Computed values

MnTaSi (#189) by r2SCAN → relative increase in magnetic moments upon 1% volume expansion 2.38 %